Simulation summary

Q: What does PBEsol give for antifluorite Li2Te (Fm-3m)?
A: The compression modulus is 27 GPa.

Q: What does r2SCAN give for intermetallic NiPtCu₂ (I4/mmm)?
A: The compression modulus is 204 GPa.